{"formula": "(OH + H)/Si(100)-(2×1) (one pair per dimer, all OH on one side of the row)", "case": "C atom (in C5H8O2; bonded to H and 2 C) of reacted acetylacetone (enol) (inserted into a surface Si-Si bond), coverage 0.85 per nm²", "xc": "PBEsol ΔSCF on r2SCAN+rVV10 geometries", "remark": "other products may be lower", "C 1s XPS binding energy referred to the vacuum level of the surface before adsorption and calibrated to a single measured peak [eV]": 288.68}
{"formula": "amorphous TiO2 with 4.1 OH per nm²", "case": "TiCl4 adsorbed on a full inhibitor layer of butanethiol (bound by BuSH + OH* → C4H9S* + H2O; 2.7 per nm²), less one molecule per cell,, 1.46 nm² cell, gas at 10 Pa", "xc": "transition-state theory on rev-vdW-DF2//r2SCAN+rVV10", "remark": "not checked against measurements; one patch of a glass that a learned potential made; with estimated vibrations", "log10 of the equilibrium fractional coverage of the molecular (non-dissociated) precursor state at 250 °C, ignoring its reactions": -0.8}
{"formula": "amorphous AlF3", "case": "reaction AlH* + F* + H2(g) → AlH2* + HF(g) at a top Al atom (originally bonded to 5 F), 1.39 nm² cell", "xc": "r2SCAN+rVV10", "remark": "not checked against measurements; a state may be metastable; one site of one small amorphous model", "ΔE of ligand uptake [eV]": 2.29}
{"formula": "m-ZrO2 (P21/c)", "case": "clamped to the polar phase's (011) plane at -2% biaxial strain, in its own lowest orientation", "xc": "r2SCAN", "remark": "not checked against measurements", "orientationally averaged static dielectric constant, clamped cell": 22.3, "static permittivity normal to the film (at fixed strain, with its long axis at about 45° to the film's normal, its twofold axis in the film's plane and the normal within its acute angle)": 20.0, "tr(ε∞)/3": 4.84, "lowest principal static dielectric constant at constant strain": 17.2, "middle principal static relative permittivity at fixed strain": 23.1, "largest principal static dielectric constant at fixed strain": 26.6}
{"formula": "Si–O bond cleavage in the low-k organosilicate cluster model Si(CH3)(OH)2–OSiH3 by HF2⁻ with NH4⁺ in aqueous solution", "case": "3 further explicit waters, etchant at 1 mol/L, its parts already together, associative path", "xc": "ωB97M-V/C-PCM//B3LYP-D4", "remark": "this method missed its lab check", "Gibbs free energy barrier at 25 °C (largest rise from the reactants or any preceding minimum) [kJ mol⁻¹]": 79.8, "log10(k_Eyring/s⁻¹) per bond at 25 °C with 1 mol/L pre-associated etchant": -1.2}
{"formula": "amorphous 4:1:1 indium-gallium-zinc oxide", "case": "In atom (neighbours O at 2.06, 2.11, 2.16, 2.16 and 2.32 Å; nearest metal In at 3.08 Å; 2.2 Å from the defect) at an O vacancy (charge +1; the missing O was bonded to 3 In and 1 Zn; nearest metals In at 2.2 Å, In at 2.3 Å, Zn at 2.6 Å, In at 2.6 Å and Ga at 3.3 Å)", "xc": "HSE06 on r2SCAN geometries", "remark": "not checked against measurements; a learned potential made the glass; it may ionize in a larger cell; this method's Ga and In couplings were 30 to 70% too small in two measured radicals; the isotropic part lacks core polarization; this form is never the stable one in HSE06", "A_iso(¹¹⁵In) [MHz]": 768, "¹¹⁵In hyperfine coupling tensor principal component (smallest in magnitude) [MHz]": 741, "principal value of A(¹¹⁵In) with the second-largest magnitude [MHz]": 742, "strongest principal hyperfine coupling to the indium-115 nucleus [MHz]": 819}
{"formula": "reaction cyclo[CH2CH2CH2CH2CH2CH]* → cyclo[CH2CH2CH2CH2CHCH]* + H* on Al-terminated γ-TiAl(110)", "xc": "r2SCAN+rVV10//rev-vdW-DF2", "remark": "not checked against measurements; the slab's lower magnetic state isn't used", "ΔE_rxn (species adsorbed separately) [eV]": -0.16}
{"formula": "amorphous InGaZnO4 with 6.9 OH per nm²", "case": "etch step *Zn + *OH + HBr(g) → *Zn-Br + H2O(g) (HBr turning OH into H2O, with its Br going to Zn), 1.16 nm² cell", "xc": "RPBE//r2SCAN+rVV10", "remark": "not checked against measurements; one patch of a glass that a learned potential made; the surface is metastable, as it has a lower form", "overall reaction energy, separated reactants to separated products [eV]": -0.84, "energy change from the separated reactants to the products as adsorbed, desorption not included [eV]": -0.26, "desorption energy of the product molecule [eV]": -0.58}
{"formula": "palladium silicide (Pd2Si)", "sg": "P-62m, #189", "case": "free-standing [0001] NW (diameter 0.45 nm), 4 atoms per repeat, as Pd2Si2, in a competing spin state with moments of up to 0.14 μB that sum to 0.5 μB", "xc": "r2SCAN", "remark": "partly reconstructed from the ideal cut", "ΔE per 4-atom cell with respect to the non-spin-polarized state [eV]": 0.055}
{"formula": "SiH(NMe2)3 adsorbed on chlorinated monoclinic HfO2(-111), with 2.3 terminal Cl and 6.9 bridging Cl per nm²", "case": "coverage 0.76 per nm², intact", "xc": "rev-vdW-DF2//r2SCAN+rVV10", "remark": "not checked against measurements", "adsorption energy, defined as E(adsorbate/surface) − E(surface) − E(free adsorbate) [eV]": -0.58}
{"formula": "bare TiN(100)", "case": "reaction benzotriazole → C6H4N3* + H* (by N-H scission, with the H going to the surface's N), 1.16 nm² cell, gas at 10 Pa", "xc": "transition-state theory on rev-vdW-DF2//r2SCAN+rVV10", "remark": "this method missed its lab check on sticking probabilities; the product can fall back, so it assumes a further step that takes 1 s; with estimated vibrations", "common logarithm of the net per-site reaction rate in s⁻¹ at 150 °C, competition from other reactions ignored": 1.0, "common logarithm of the net per-site reaction rate in s⁻¹ at 250 °C, competition from other reactions ignored": -1.0, "common logarithm of the net per-site reaction rate in s⁻¹ at 350 °C, competition from other reactions ignored": -3.0, "common logarithm of the net per-site reaction rate in s⁻¹ at 450 °C, competition from other reactions ignored": -4.5}
{"formula": "P42/nmc-phase ZrO2 whose cation sites are 6.25% Al and whose O sites are 1.56% vacant, the vacancies compensating the dopant", "case": "clamped to the polar phase's (001) plane at -2% biaxial strain, in its own lowest orientation, one quasi-random Zr30Al2O63 cell", "xc": "HSE06 on r2SCAN+rVV10 geometries", "remark": "not checked against measurements", "highest occupied level relative to that of the polar Pca2_1 film, aligned at the anions [eV]": -0.20, "conduction band edge relative to that of the polar Pca21 film, with levels aligned at the anions [eV]": 0.09}
{"formula": "α-alumina", "case": "Au interstitial defect (Au_i), net spin 0 μB at charge +1 and 1 μB at charge 0, in a metastable form at charge +1", "xc": "HSE06", "remark": "one charge is never the lowest (negative U)", "(0/+) donor level above the valence band [eV]": 5.58, "donor ionization energy (0/+) [eV]": 2.53}
{"formula": "gas-phase ion-pair formation e⁻ + SnH2(NHMe2) → SnH2⁻ + HNMe2⁺ + e⁻", "xc": "ωB97M-V//ωB97X-D3(BJ)", "remark": "not checked against measurements", "thermochemical threshold Eth(0 K) [eV]": 8.08}
{"formula": "*SiCl2N(CH3)2 → *SiClN(CH3)2 + *Cl on C54-TiSi2(111) (Si-terminated)", "xc": "harmonic transition-state theory on RPBE//rev-vdW-DF2", "log10 of the forward rate coefficient in s⁻¹ at 200 °C": 5.4, "log10 of the forward rate coefficient in s⁻¹ at 300 °C": 6.6, "log10 of the forward rate coefficient in s⁻¹ at 400 °C": 7.5, "base-10 logarithm of the per-site reverse rate constant in s⁻¹ at 300 °C and unit coverages": 8.7}
{"formula": "quartz (silica)", "sg": "P3_221, #154", "case": "C–Mg complex (C_Si–Mg_Si), charge -2, C1 symmetry, atom: the defect's C, with 4 O as neighbours", "xc": "r2SCAN", "largest wavenumber from the one-atom partial Hessian (rest of the lattice frozen) [cm^-1]": 1141, "Einstein wavenumber along the intermediate principal axis (all other atoms fixed) [cm^-1]": 841, "ν̃_E (softest axis, all other atoms fixed) [cm^-1]": 778}
{"formula": "gas-phase ion-pair dissociation e⁻ + NbOF3 → NbOF2⁺ + F⁻ + e⁻", "xc": "CCSD(T)//ωB97X-D3(BJ)", "remark": "not checked against measurements; some of this molecule's thresholds have a large triples correction", "thermochemical threshold Eth(0 K) [eV]": 11.69}
{"formula": "GaAs", "sg": "F-43m", "case": "Si on Ga's site at the Ga core of the 30° Shockley partial, Burgers vector 1/6⟨112⟩, line along ⟨110⟩, glide plane (111), core structure: glide set, with its core atoms paired along the line, one defect per 16.0 Å of line", "xc": "r2SCAN", "remark": "this method missed its lab check in Si; includes the potential of a charged line, which depends on the cell", "binding energy to the dislocation in charge state +1 (positive = attractive) [eV]": 0.64}
{"formula": "gaseous Rh(NMe2)2", "case": "name: bis(dimethylamido)rhodium", "xc": "r2SCAN-D4//ωB97X-D3(BJ)", "remark": "not checked against measurements; a ground state's spin is unsure", "adiabatic ionisation potential (AIP) [eV]": 6.48, "adiabatic electron affinity [eV]": 1.00, "VDE of the anion [eV]": 1.00}
{"formula": "a free-standing (11-20) film of 10 cation layers cut from wurtzite (P63mc) GaN", "case": "with 1 H2O taken up on each face per 29 Å² cell", "xc": "r2SCAN+rVV10", "remark": "not checked against measurements", "energy with respect to bulk wurtzite (P63mc) and gas-phase H2O at 0 K [meV per cation]": 169.8}
{"formula": "Y(Hf) substitutional point defect at the 180° domain wall with (010) wall plane in FE orthorhombic Pca2_1 HfO2", "case": "with the tetragonal pattern reversed and the polar layers in register, which is locally Pbca, charge -1, defect at (0, 0, 0) of the non-polar parent's cell, one defect per 53 Å² of wall", "xc": "r2SCAN+rVV10", "shortest Y bond length at the most stable site at the domain wall [angstrom]": 2.16, "Bader charge on Y at the lowest-energy domain-wall site [e]": 2.25, "shortest bond length of Y in the energetically favored domain [angstrom]": 2.15, "Bader atomic charge of Y in the domain where it is most stable [e]": 2.24}
{"formula": "amorphous In-Zn-O with In:Zn = 1:1", "case": "O atom (bonded to 3 In and 1 Zn; 2.82 Å from the defect) at an O vacancy (charge +2; the missing O was bonded to 2 In and 2 Zn; nearest metals Zn at 2.1 Å, In at 2.3 Å, In at 2.5 Å, Zn at 3.0 Å and Zn at 3.1 Å)", "xc": "r2SCAN", "remark": "such values missed their lab check; a learned potential made the glass", "NQCC C_Q for ¹⁷O [MHz]": 2.45, "electric-field-gradient (EFG) asymmetry η": 0.27}
{"formula": "surface-bound CH3CH2CH2CH on silicon-terminated tetragonal WSi2(112)", "xc": "r2SCAN+rVV10//rev-vdW-DF2", "remark": "the same calculation in rev-vdW-DF2 missed its lab check", "formation energy (reference species: CH4(g), H2(g)) [eV]": 2.48}
{"formula": "copper (Cu)", "sg": "Fm-3m, #225", "case": "Cu-site Au at the (111) ESF", "xc": "RPBE on r2SCAN geometries", "remark": "not checked against measurements", "segregation energy at the site closest to the fault plane (negative = bound) [eV]": -0.005, "segregation energy at the lowest-energy site near the fault (negative = bound) [eV]": -0.007}
{"formula": "an isolated pair of neutral Li and Hf atoms", "case": "lowest electronic state found, relative to the separate atoms", "xc": "scalar-relativistic CCSD(T)", "remark": "not checked against measurements; lacks spin-orbit coupling, which matters here", "pair interaction energy at an interatomic distance of 0.7 Å [eV]": 121.3, "pair interaction energy at an interatomic distance of 0.8 Å [eV]": 76.59, "pair interaction energy at an interatomic distance of 0.9 Å [eV]": 49.04, "pair interaction energy at an interatomic distance of 1 Å [eV]": 31.65, "pair interaction energy at an interatomic distance of 1.1 Å [eV]": 20.55, "pair interaction energy at an interatomic distance of 1.2 Å [eV]": 13.51}
{"formula": "rs-GaN with 8.33 cation% Zn and 8.33 cation% Hf", "case": "stress-free, one quasi-random Ga40Zn4Hf4N48 cell", "xc": "r2SCAN", "remark": "not checked against measurements", "unit-cell edge length a [angstrom]": 4.268}
{"formula": "amorphous In-Zn-O with In:Zn = 1:5", "case": "O atom (neighbours Zn at 1.94 Å (which has 4 O), Zn at 1.95 Å (4 O), Zn at 2.01 Å (4 O), Zn at 2.03 Å (4 O); 2.41 Å from the defect) at interstitial H (charge 0; as H on metal; nearest metals Zn at 1.7 Å, Zn at 1.7 Å, Zn at 2.5 Å, Zn at 2.9 Å and Zn at 3.0 Å)", "xc": "HSE06 on r2SCAN geometries", "remark": "a learned potential made the glass; the structure isn't a minimum in HSE06; this form is never the stable one in HSE06", "A_iso(¹⁷O) [MHz]": -26.0, "¹⁷O hyperfine tensor eigenvalue closest to zero [MHz]": -7.6, "oxygen-17 principal hyperfine parameter A of intermediate magnitude [MHz]": -7.8, "principal ¹⁷O hyperfine coupling constant of largest magnitude [MHz]": -62.6}
{"formula": "*CH2CH + *O → *CH2C + *OH on Rh(211)", "xc": "harmonic transition-state theory on optB88-vdW//rev-vdW-DF2", "remark": "the same calculation in rev-vdW-DF2 missed its lab check on barriers", "200 °C forward rate constant per site at unit coverages, log10(k/s⁻¹)": 4.1, "300 °C forward rate constant per site at unit coverages, log10(k/s⁻¹)": 5.6, "400 °C forward rate constant per site at unit coverages, log10(k/s⁻¹)": 6.7, "base-10 logarithm of the per-site reverse rate constant in s⁻¹ at 300 °C and unit coverages": 1.6}
{"formula": "the reaction RuOF4* + B* → RuOF3* + BF* on Ru(0001)", "xc": "rev-vdW-DF2", "remark": "a lower path, on which other bonds change too, may exist", "Ru-F bond length in the transition state (breaking bond) [angstrom]": 2.08, "F···B distance in the TS geometry (bond making) [angstrom]": 2.08, "ν_imag of the transition state (magnitude, slab frozen) [cm^-1]": 269, "net Bader charge on the adsorbate in the activated complex [e]": -1.54, "ΔZPE‡ (forward) [eV]": -0.03}
{"formula": "amorphous Ga-Zn-O with Ga:Zn = 1:2", "case": "Zn atom (neighbours O at 1.88, 1.91 and 1.92 Å; nearest metal Zn at 2.79 Å; 2.1 Å from the defect) at an O vacancy (charge +1; the missing O was bonded to 1 Ga and 3 Zn; nearest metals Zn at 2.0 Å, Zn at 2.1 Å, Zn at 2.3 Å, Zn at 3.0 Å and Ga at 3.0 Å)", "xc": "LAK on r2SCAN geometries", "remark": "not checked against measurements; a learned potential made the glass; the isotropic part lacks core polarization; this form is never the stable one in HSE06", "a_iso(⁶⁷Zn) [MHz]": 37.1, "smallest-magnitude principal value of the ⁶⁷Zn hyperfine tensor [MHz]": 26.3, "⁶⁷Zn hyperfine principal value (intermediate in magnitude) [MHz]": 32.4, "⁶⁷Zn HFC tensor principal value of greatest magnitude [MHz]": 52.4}
{"formula": "ZrO2:(Ca,Ta) in the polar Pca2₁ phase, on 3.12% and 6.25% of cation sites respectively", "case": "stress-free, one quasi-random Zr29Ta2CaO64 cell", "xc": "HSE06", "remark": "not checked against measurements", "theoretical band gap Eg (counting any defect levels) [eV]": 5.28}
{"formula": "gaseous diethylamine (HNEt2)", "case": "C atom (bonded to 3 H and C; one of 2 alike), isolated molecule", "xc": "PBEsol ΔSCF on r2SCAN+rVV10 geometries", "C 1s binding energy (referenced to the vacuum level, calibrated to one measured line) [eV]": 290.58, "C 1s binding energy shift relative to C bonded to 4 H in gas-phase CH4 [eV]": -0.26}